| Crystal | Space group | System | Method | Remark | E_surf [J/m²] |
|---|---|---|---|---|---|
| Cu-In compound CuIn4 | P4/nbm, no. 125 | (001)-oriented surface, 11.5 Å film | HSEsol | doubtful: it includes the strain energy of another functional's geometry | 0.5 |